Computed values

Crystal & Symmetry & Case & Functional & Result \\
\hline
TaNbS₅ & P2₁/m & - & DFT (r2SCAN) & formation energy -0.86 eV atom⁻¹ \\
TaNb₃As₂Bi₂ & Pmm2 & +4.5% uniaxial strain along [001], other dimensions held & DFT-PBEsol & E_strained − E_unstrained 21.43 meV atom⁻¹; longitudinal stress in uniaxial tension (+) or compression (−) 7.444 GPa \\